Calculations on the (201) surface of Sc2Pt2In (space group P4/mbm) (ending in Pt over Sc) with r²SCAN yield a work function Φ of 3.89 eV.
Calculations on the (110) surface of Ca5AuZn2 (space group I4/mcm) (ending in half a plane of Ca2Au2 over 2 Ca) with r²SCAN yield a work function Φ of 2.67 eV.
Calculations on the (001) facet of tetragonal SrAg₂Si₂ (space group I4/mmm) (outermost layer 2 Ag, subsurface Si) with r²SCAN yield a work function Φ of 3.58 eV.
With r²SCAN, we obtain for the (0001) surface of YScAg2Sn2 (space group P3m1) (ending in Ag over Sn and Sc) a work function Φ of 4.92 eV.
Calculations on the (101̄) facet of monoclinic La₂Cu₂P₃ (space group C2/m) (outermost layer CuP, subsurface La) with r²SCAN yield a work function Φ of 4.16 eV.
With r2SCAN+rVV10, we obtain for the (001) surface of Y5BiTe5 (space group C2/m) (ending in YTe over YTe and YBi) a work function Φ of 2.73 eV.
Calculations on the (100) facet of Cu3Au-type ZrIr₃ (outermost layer half a plane of Ir, subsurface ZrIr) with r²SCAN yield a work function Φ of 4.54 eV.
Calculations on the (011) facet of orthorhombic YCoC₂ (space group Amm2) (outermost layer half a plane of Y, subsurface Co) with r²SCAN yield a work function Φ of 2.61 eV.
With r²SCAN, we obtain for the (101̄0) facet of hexagonal nickel (space group P6₃/mmc) (outermost layer Ni, subsurface 2 Ni) a work function Φ of 4.72 eV. In experiments on Ni (phase not stated), the work function is 5.15 eV (clean surface in vacuum).
Calculations on the (011) facet of orthorhombic Sr₂Pt₂Cd (space group Immm) (outermost layer Pt, subsurface Sr) with r²SCAN yield a work function Φ of 2.87 eV.
Calculations on the (001) facet of tetragonal U₂PtC₂ (space group I4/mmm) (outermost layer U, subsurface C) with r²SCAN yield a work function Φ of 2.01 eV.
With r²SCAN, we obtain for the (010) surface of MnFeAl12 (space group Amm2) (ending in 4 Al over MnFeAl4) a work function Φ of 3.93 eV.
With r²SCAN, we obtain for the (001) facet of tetragonal Fe₇Ir (space group P4/mmm) (outermost layer 2 Fe, subsurface 2 Fe and FeIr) a work function Φ of 3.72 eV.
With r²SCAN, we obtain for the (011) surface of Zr3NiIr2GaAl2 (space group Amm2) (ending in Ir over Zr) a work function Φ of 4.05 eV.
With r²SCAN, we obtain for the (101) facet of tetragonal MgBeSi₂P₄ (space group I4̄) (outermost layer Mg, subsurface P and Si) a work function Φ of 4.37 eV.
Calculations on the (110) facet of cubic La₃MgO (space group Pm3̄m) (outermost layer 2 La, subsurface LaMgO) with r2SCAN+rVV10 yield a work function Φ of 2.70 eV.